W(110)/a-Al2O3/W(110) MIM structure with 6.2 added oxygen atoms per nm², O atom (bonded to 3 Al at 1.82 to 1.88 Å; 2.8 Å from the defect's centre; 3.3 Å into the amorphous Al2O3 from the electrode's outer plane) at interstitial O (1.3 Å outside the electrode's outer plane) in a stack / r2SCAN ΔSCF (remark: atoms' shifts narrowly missed their lab check; one small model of the interface; the stack has a lower, rebuilt form; the oxide's binding energies are probably too high) / Fermi-level-referenced O 1s binding energy (calibrated with one measured line): 531.64 eV
bare monoclinic ZrO2(-111), C atom (in C4H10N; bonded to 2 H, N and C; one of 2 alike) of reacted Ta(NtBu)(NEt2)3 (split into C12H29N3Ta (on O and Zr) and C4H10N (on Zr)), coverage 0.56 per nm² / HSE06 ΔSCF on r2SCAN+rVV10 geometries (remark: not checked against measurements; other products may be lower) / core-level C 1s binding-energy shift (relative to C bonded to 2 H, N and C in gaseous Ta(NtBu)(NEt2)3, a mean over 6 such atoms): -0.68 eV
β-Si3N4(0001) with 6.0 NH2/nm² and 6.0 NH/nm², band of the N-H stretch of hydrogen-bonded NH2 bonded to Si (the lower in wavenumber of 2 such; one mode per cell) at the reacting site before the step N-H* + N-Hf(NH2)3* → (N)2Hf(NH2)2* + NH3 (earlier: HfCl4 binds at N-H and loses Cl as HCl, then NH3 replaces the grafted group's Cl with NH2, releasing HCl (three times)), simulation cell of 1.5 nm² / rev-vdW-DF2 (remark: not checked against measurements) / integrated IR absorption intensity per cell, polarised along the surface normal: 100 km/mol
indium nitride (InN), F substituting for N, charge state +2 / HSE06 (partly with r2SCAN force constants) + T-matrix (remark: not checked against measurements; the defect's scattering is probably a little low; a charged defect's resonance can depend on the cell's size) / f_res,min from the phonon scattering phase shifts, sharp or broad resonance: 2.2 THz
the aqueous cleavage of the Si-O bond of Si(NH2)2(OH)-OSiH3 (a cluster model of silicon oxynitride) by H2PO4⁻, 3 further explicit waters, etchant at 1 mol/L, associative path / ωB97M-V/C-PCM//B3LYP-D4 (remark: this method missed its lab check; probably overstates the barrier, as another protonated group would leave first) / Gibbs free energy of activation ΔG‡ at 25 °C for the greatest climb from the reactants or any previously reached minimum (whether or not on the path): 63.6 kJ/mol / log10 of the Eyring rate constant per bond (s⁻¹) at 25 °C and 1 M etchant: 1.6
amorphous In-Ga-Zn oxide (In:Ga:Zn = 1:4:1), Ga atom (bonded to 5 O; 2.66 Å from the defect) at interstitial H (charge -1; as a hydroxyl; nearest metals Ga at 2.4 Å, In at 2.4 Å, Ga at 2.5 Å, Zn at 2.6 Å and Ga at 2.7 Å) / LAK on r2SCAN geometries (remark: such values missed their lab check; a learned potential made the glass; metals trap two of the electrons, and in HSE06 such forms are almost never as stable as charge +1) / ⁷¹Ga C_Q: -12.8 MHz
Sn substituting for Zn near the a-Al2O3/a-InGaZn4O7 interface, 3.7 Å into the amorphous InGaZn4O7 from interface 2, at a site bonded to 5 O, Fermi level at the VBM of amorphous InGaZn4O7, against grey Sn and hcp Zn / r2SCAN meta-GGA (remark: one site in one model; not checked against measurements) / ΔHf (q = +2): -2.49 eV
amorphous indium-gallium oxide (1:2 In:Ga), In atom (bonded to 6 O; 3.89 Å from the defect) at an O vacancy (charge 0; the missing O was bonded to 2 In and 1 Ga; nearest metals In at 1.6 Å, Ga at 1.8 Å, In at 2.7 Å, Ga at 3.0 Å and Ga at 3.3 Å) / r2SCAN meta-GGA (remark: not checked against measurements; a learned potential made the glass; with the core hole its sign may differ) / initial-state In 1s binding energy relative to the average for indium in the defect-free film: -0.34 eV / In 1s binding energy shift in the initial-state approximation, relative to the same atom without the defect: 0.02 eV